First-principles data

Within MGGAC, triclinic InScBrI3 (space group P1) is found to have a calculated smallest direct gap of 2.394 eV.